DFT results

the aqueous cleavage of the Si-O bond of Si(CH2Cl)(CH3)2-OSiH3 (a cluster model of a silylated oxide or low-k film) by water (3 further explicit waters, in pure water, associative path) was studied in ωB97M-V/SMD//B3LYP-D4 (remark: this method missed its lab check), where its overall free-energy barrier ΔG‡ (25 °C, largest climb from the reactants or any earlier minimum) equals 134.1 kJ mol⁻¹ and its log10 of the Eyring rate constant per bond (s⁻¹) in pure water at 25 °C equals -10.7.